Calculated properties

Mg₃AsN (R3̄c, #167)
functional: r²SCAN shifted to the HSE06 gap
long-wavelength refractive index: 2.88
electronic dielectric constant: 8.28
n at 589 nm: 3.24
birefringence Δn at long wavelengths: 0.006
refractive-index anisotropy at 589 nm: 0.009
direct absorption onset at α = 1 μm⁻¹: 2.33 eV

Bi₄GeS₇ (P3̄m1, #164)
functional: r²SCAN+rVV10 shifted to the HSE06 gap
long-wavelength refractive index: 3.72
electronic dielectric constant: 13.8
n at 589 nm: 4.83
birefringence Δn at long wavelengths: 0.223
refractive-index anisotropy at 589 nm: 0.673
direct absorption onset at α = 1 μm⁻¹: 1.71 eV

PdO₂ (P3̄m1, #164)
functional: r²SCAN+rVV10 shifted to the HSE06 gap
long-wavelength refractive index: 3.00
electronic dielectric constant: 9.01
n at 589 nm: 3.32
birefringence Δn at long wavelengths: 0.691
refractive-index anisotropy at 589 nm: 0.790
direct absorption onset at α = 1 μm⁻¹: 2.88 eV

TmCrO₄ (I4₁22, #98)
functional: r²SCAN+U shifted to the HSE06 gap
long-wavelength refractive index: 2.18
electronic dielectric constant: 4.75
n at 589 nm: 2.56
birefringence Δn at long wavelengths: 0.177
refractive-index anisotropy at 589 nm: 0.121
direct absorption onset at α = 1 μm⁻¹: 2.33 eV

TlBiW2O8 (C2/c)
functional: r²SCAN shifted to the HSE06 gap
long-wavelength refractive index: 2.33
electronic dielectric constant: 5.43
n at 589 nm: 2.42
birefringence Δn at long wavelengths: 0.090
refractive-index anisotropy at 589 nm: 0.103
Abbe no.: 20

Ba₅P₂OS (Cmc2₁, #36)
functional: r²SCAN+rVV10 shifted to the HSE06 gap
long-wavelength refractive index: 2.57
electronic dielectric constant: 6.61
n at 589 nm: 2.91
birefringence Δn at long wavelengths: 0.030
refractive-index anisotropy at 589 nm: 0.248
direct absorption onset at α = 1 μm⁻¹: 1.30 eV

CaZnOS (P6₃mc, #186)
functional: r²SCAN shifted to the HSE06 gap
long-wavelength refractive index: 2.08
electronic dielectric constant: 4.35
n at 589 nm: 2.15
birefringence Δn at long wavelengths: 0.099
refractive-index anisotropy at 589 nm: 0.113
Abbe no.: 24

C₁₅H₈Cl₅NO (P1̄, #2)
functional: r²SCAN+rVV10 shifted to the HSE06 gap
long-wavelength refractive index: 1.82
electronic dielectric constant: 3.33
n at 589 nm: 1.88
birefringence Δn at long wavelengths: 0.253
refractive-index anisotropy at 589 nm: 0.288
Abbe no.: 21

Co₃(P₂O₇)₂ (P1̄, #2)
functional: r²SCAN+U shifted to the HSE06 gap
long-wavelength refractive index: 1.88
electronic dielectric constant: 3.52
n at 589 nm: 2.07
birefringence Δn at long wavelengths: 0.347
refractive-index anisotropy at 589 nm: 1.042
direct absorption onset at α = 1 μm⁻¹: 1.86 eV

C16H26B2N2O8 (P1)
functional: r²SCAN+rVV10 shifted to the HSE06 gap
long-wavelength refractive index: 1.65
electronic dielectric constant: 2.74
n at 589 nm: 1.68
birefringence Δn at long wavelengths: 0.174
refractive-index anisotropy at 589 nm: 0.195
Abbe no.: 36

double antiperovskite Na₆OSI₂
functional: r²SCAN shifted to the HSE06 gap
long-wavelength refractive index: 1.83
electronic dielectric constant: 3.34
n at 589 nm: 1.89
Abbe no.: 18
direct absorption onset at α = 1 μm⁻¹: 3.47 eV
theoretical absorption edge offset above E_g: 0.02 eV

BaYCuS3 (Cmcm)
functional: r²SCAN shifted to the HSE06 gap
long-wavelength refractive index: 2.40
electronic dielectric constant: 5.77
n at 589 nm: 2.54
birefringence Δn at long wavelengths: 0.074
refractive-index anisotropy at 589 nm: 0.084
direct absorption onset at α = 1 μm⁻¹: 2.75 eV

Tl₂Ag₂HgF₆ (C2/m, #12)
functional: r²SCAN shifted to the HSE06 gap
long-wavelength refractive index: 1.96
electronic dielectric constant: 3.85
n at 589 nm: 2.05
birefringence Δn at long wavelengths: 0.197
refractive-index anisotropy at 589 nm: 0.236
Abbe no.: 14

SnSeS (Pmn2₁, #31)
functional: r²SCAN+rVV10 shifted to the HSE06 gap
long-wavelength refractive index: 2.84
electronic dielectric constant: 8.06
n at 589 nm: 3.22
birefringence Δn at long wavelengths: 0.092
refractive-index anisotropy at 589 nm: 0.041
direct absorption onset at α = 1 μm⁻¹: 1.98 eV

CsRbAuAs (Ama2)
functional: r²SCAN+rVV10 shifted to the HSE06 gap
long-wavelength refractive index: 2.62
electronic dielectric constant: 6.87
n at 589 nm: 3.26
birefringence Δn at long wavelengths: 0.485
refractive-index anisotropy at 589 nm: 1.011
direct absorption onset at α = 1 μm⁻¹: 1.84 eV

TlAuCl2 (R-3m)
functional: r²SCAN+rVV10 shifted to the HSE06 gap
long-wavelength refractive index: 2.03
electronic dielectric constant: 4.10
n at 589 nm: 2.11
birefringence Δn at long wavelengths: 0.264
refractive-index anisotropy at 589 nm: 0.282
Abbe no.: 17

MgTeO4 (P21/c)
functional: r²SCAN shifted to the HSE06 gap
long-wavelength refractive index: 1.89
electronic dielectric constant: 3.57
n at 589 nm: 1.93
birefringence Δn at long wavelengths: 0.068
refractive-index anisotropy at 589 nm: 0.066
Abbe no.: 32

RbAgPdCl₆ (P312, #149)
functional: r²SCAN+rVV10 shifted to the HSE06 gap
long-wavelength refractive index: 2.06
electronic dielectric constant: 4.24
birefringence Δn at long wavelengths: 0.198
refractive-index anisotropy at 589 nm: 1.462
direct absorption onset at α = 1 μm⁻¹: 1.79 eV
theoretical absorption edge offset above E_g: 0.08 eV

C20H20Br4O8 (P-1)
functional: r²SCAN+rVV10 shifted to the HSE06 gap
long-wavelength refractive index: 1.89
electronic dielectric constant: 3.57
n at 589 nm: 2.45
birefringence Δn at long wavelengths: 0.597
refractive-index anisotropy at 589 nm: 1.813
direct absorption onset at α = 1 μm⁻¹: 2.25 eV

BaAs₂ (P2₁/c, #14)
functional: r²SCAN+rVV10 shifted to the HSE06 gap
long-wavelength refractive index: 3.28
electronic dielectric constant: 10.7
n at 589 nm: 3.77
birefringence Δn at long wavelengths: 0.532
refractive-index anisotropy at 589 nm: 0.711
direct absorption onset at α = 1 μm⁻¹: 1.31 eV

AcH₂Br (P3̄m1, #164)
functional: r²SCAN+rVV10 shifted to the HSE06 gap
long-wavelength refractive index: 2.06
electronic dielectric constant: 4.22
n at 589 nm: 2.12
birefringence Δn at long wavelengths: 0.059
refractive-index anisotropy at 589 nm: 0.069
Abbe no.: 22

BaGe(SO4)2 (R-3m)
functional: r²SCAN shifted to the HSE06 gap
long-wavelength refractive index: 1.82
electronic dielectric constant: 3.31
n at 589 nm: 1.85
birefringence Δn at long wavelengths: 0.006
refractive-index anisotropy at 589 nm: 0.012
Abbe no.: 41

Rb3AgSe2 (R-3c)
functional: r²SCAN+rVV10 shifted to the HSE06 gap
long-wavelength refractive index: 1.92
electronic dielectric constant: 3.68
n at 589 nm: 2.02
birefringence Δn at long wavelengths: 0.220
refractive-index anisotropy at 589 nm: 0.270
Abbe no.: 12

B₄CO₄ (I4̄, #82)
functional: r²SCAN shifted to the HSE06 gap
long-wavelength refractive index: 1.87
electronic dielectric constant: 3.50
n at 589 nm: 1.89
birefringence Δn at long wavelengths: 0.003
refractive-index anisotropy at 589 nm: 0.003
Abbe no.: 87